Computed values

[r2SCAN meta-GGA] trigonal ZrPt2SSe5 [P3m1] (remark: doubtful: it includes the strain energy of another functional's geometry): ΔEf = -0.81 eV atom⁻¹
[DFT (PBEsol)] tetragonal Co5Ir [P4/mmm]: ΔEf = 0.06 eV atom⁻¹
[SG4] hexagonal MgAl2B6 [P6/mmm]: ΔEf = -0.14 eV atom⁻¹
[r2SCAN meta-GGA] orthorhombic Mo2Rh3Co3 [Amm2] (remark: doubtful: it includes the strain energy of another functional's geometry): ΔEf = -0.05 eV atom⁻¹
[PBEsol+D3(BJ)] tetragonal Cs2InI5 [P4/mmm] (remark: doubtful: it includes the strain energy of another functional's geometry): ΔEf = -1.37 eV atom⁻¹
[HSE06 hybrid DFT] trigonal LaTiNbO6 [P-31c]: ΔEf = -3.25 eV atom⁻¹
[WC] tetragonal ordered SnS0.25Se0.5Te0.25 [P4mm] (remark: doubtful: it includes the strain energy of another functional's geometry): ΔEf = -0.38 eV atom⁻¹
[HSE06 hybrid DFT] trigonal CaMgCu2Al2 [P-3m1] (remark: doubtful: it includes the strain energy of another functional's geometry): ΔEf = -0.21 eV atom⁻¹
[vdW-DF] orthorhombic TiNiGe4 [F222] (remark: doubtful: it includes the strain energy of another functional's geometry): ΔEf = 0.09 eV atom⁻¹
[r2SCAN meta-GGA] monoclinic Ti3Ni3PtBi4 [Cm]: ΔEf = -0.38 eV atom⁻¹
[GAM] hexagonal Ba2CoNiSb2 [P-6m2] (remark: doubtful): ΔEf = -0.16 eV atom⁻¹
[HSE06 hybrid DFT] Ga3Al3N4P2 [P3m1] (remark: doubtful: it includes the strain energy of another functional's geometry): ΔEf = -0.67 eV atom⁻¹